Simulation summary

According to GGA-PBEsol, the rhombohedral N1 Sn1 Ti2(11-20) surface in R3m, rhombohedral (d$_{slab}$ = 6.1 Å) has a D(E) averaged from about 0.2 eV below to about 0.2 eV above E$_{F}$ of 0.591 states/eV per atom.
According to HSE12s, the cubic Ga1 Sc3(311) surface in Pm-3m, cubic (d$_{slab}$ = 7.8 Å) has a D(E) averaged from about 0.2 eV below to about 0.2 eV above E$_{F}$ of 1.015 states/eV per atom.
According to HSE06 hybrid DFT, the trigonal As2 C2 Nb3 Ti1(11-20) surface in P3m1, trigonal (d$_{slab}$ = 4.9 Å) has a D(E) averaged from about 0.2 eV below to about 0.2 eV above E$_{F}$ of 0.316 states/eV per atom.
At the r2SCAN meta-GGA level, cubic Au2 Mg1 Sc1 in Fm-3m, cubic shows a D(E) averaged from about 0.2 eV below to about 0.2 eV above E$_{F}$ of 0.481 states/eV per atom and a Fermi-surface average of v$_{F}$ of 7.769 10⁵ m/s.
According to r2SCAN meta-GGA, the tetragonal Cu2 Hf1 Pd5(100) surface in I4/mmm, tetragonal (d$_{slab}$ = 8.0 Å) has a D(E) averaged from about 0.2 eV below to about 0.2 eV above E$_{F}$ of 0.220 states/eV per atom.
According to HSE06 hybrid DFT, the tetragonal P2 Pd1 Rh1 Sr1(100) surface in I-4m2, tetragonal (d$_{slab}$ = 6.2 Å) has a D(E) averaged from about 0.2 eV below to about 0.2 eV above E$_{F}$ of 0.326 states/eV per atom.
According to HISS, the trigonal In2 Mg1 Rh3(11-20) surface in P-3m1, trigonal (d$_{slab}$ = 8.9 Å) has a D(E) averaged from about 0.2 eV below to about 0.2 eV above E$_{F}$ of 0.291 states/eV per atom.
According to r2SCAN meta-GGA, tetragonal Ru5 Sc1 Zr4 in P4/mmm, tetragonal has a D(E) averaged from about 0.2 eV below to about 0.2 eV above E$_{F}$ of 0.268 states/eV per atom.
According to HSE06 hybrid DFT, the hexagonal Co6 Si6 Ta1(10-11) surface in P6/mmm, hexagonal (d$_{slab}$ = 3.6 Å) has a D(E) averaged from about 0.2 eV below to about 0.2 eV above E$_{F}$ of 0.254 states/eV per atom.
At the r2SCAN meta-GGA level, the (100) surface of Y2Au2Bi in P4/mbm (7.9 Å film) shows a D(E) averaged from about 0.2 eV below to about 0.2 eV above E$_{F}$ of 0.719 states/eV per atom.
According to GGA-PBEsol, the (110) surface of NiCu2Zn3 in P4/mmm (7.5 Å film) (remark: doubtful) has a D(E) averaged from about 0.2 eV below to about 0.2 eV above E$_{F}$ of 0.480 states/eV per atom.
According to r2SCAN meta-GGA, the rhombohedral C3 Ta3 W1(11-20) surface in R3m, rhombohedral (d$_{slab}$ = 6.1 Å) has a D(E) averaged from about 0.2 eV below to about 0.2 eV above E$_{F}$ of 0.616 states/eV per atom.
According to GGA-PBEsol, the trigonal Ba1 O6 Pd1 Sb1(11-20) surface in P312, trigonal (d$_{slab}$ = 7.9 Å) has a D(E) averaged from about 0.2 eV below to about 0.2 eV above E$_{F}$ of 0.828 states/eV per atom.
At the r2SCAN meta-GGA level, the trigonal C2 Hf3 S2 Sc1(11-20) surface in P3m1, trigonal (d$_{slab}$ = 8.4 Å) shows a D(E) averaged from about 0.2 eV below to about 0.2 eV above E$_{F}$ of 0.415 states/eV per atom.
At the GGA-PBEsol level, the (100) surface of YMnFeSi2 in I-4m2 (7.7 Å film) shows a D(E) averaged from about 0.2 eV below to about 0.2 eV above E$_{F}$ of 0.734 states/eV per atom, a spin polarisation in the vicinity of the Fermi level of -25.45 % and a maximum local spin moment of 2.694 Bohr magnetons.
According to r²SCAN+rVV10, the (11-20) surface of Zr2TiNbN4 in P-6m2 (6.1 Å film) has a D(E) averaged from about 0.2 eV below to about 0.2 eV above E$_{F}$ of 0.384 states/eV per atom.
According to HSEsol, the triclinic Ni2 Se1 Te2(001) surface in P-1, triclinic (d$_{slab}$ = 19.9 Å) has a D(E) averaged from about 0.2 eV below to about 0.2 eV above E$_{F}$ of 0.463 states/eV per atom.
According to GGA-PBEsol, the orthorhombic Al1 Au5 Pd6(001) surface in Immm, orthorhombic (d$_{slab}$ = 6.2 Å) has a D(E) averaged from about 0.2 eV below to about 0.2 eV above E$_{F}$ of 0.546 states/eV per atom.
At the r²SCAN+SOC level, the (110) surface of Nb5Mo in P4/mmm (9.2 Å film) shows a D(E) averaged from about 0.2 eV below to about 0.2 eV above E$_{F}$ of 1.096 states/eV per atom.
According to BLYP, the tetragonal Hf1 Mg1 Zn1 Zr1(110) surface in P4mm, tetragonal (d$_{slab}$ = 4.4 Å) has a D(E) averaged from about 0.2 eV below to about 0.2 eV above E$_{F}$ of 0.997 states/eV per atom.
According to r2SCAN meta-GGA, the triclinic Al8 Ga2 V1(001) surface in P-1, triclinic (d$_{slab}$ = 13.9 Å) has a D(E) averaged from about 0.2 eV below to about 0.2 eV above E$_{F}$ of 0.511 states/eV per atom.
At the GGA-PBEsol level, the hexagonal Po1 Ti1(10-10) surface in P6$_{3}$/mmc, hexagonal (d$_{slab}$ = 6.4 Å) shows a D(E) averaged from about 0.2 eV below to about 0.2 eV above E$_{F}$ of 0.995 states/eV per atom.
According to HSE06 hybrid DFT, the orthorhombic Mo5 Nb6 Ru1(001) surface in Immm, orthorhombic (d$_{slab}$ = 13.5 Å) has a D(E) averaged from about 0.2 eV below to about 0.2 eV above E$_{F}$ of 0.585 states/eV per atom.
At the r2SCAN meta-GGA level, the (001) surface of Ru5Ir6Co in Immm (5.7 Å film) (remark: doubtful) shows a D(E) averaged from about 0.2 eV below to about 0.2 eV above E$_{F}$ of 1.262 states/eV per atom, a spin polarisation in the vicinity of the Fermi level of -14.42 % and a maximum local spin moment of 2.061 Bohr magnetons.